Computed values

HSE06 predicts that Si substituting for C close to the interface between SiO2 and 4H-SiC(11-20) (0.5 Å into the 4H-SiC from interface 1, at a site bonded to 4 Si) (remark: one site in one model; a metastable level; includes a wider rearrangement of the stack; involves a charge that breaks a bond of the interface's own; this method missed its lab check; includes rebonding) has a vertical transition level for charge +1 to 0 above the VBM of 4H-SiC of 1.79 eV, an E_relax after vertical transition (+1 → 0) of 0.97 eV, a vertical transition level for charge 0 to +1 above the VBM of 4H-SiC of 0.20 eV, an E_relax after vertical transition (0 → +1) of 0.62 eV and a mass-weighted atomic displacement on charge capture or emission, ΔQ (+1/0) of 15.3 amu^½ Å.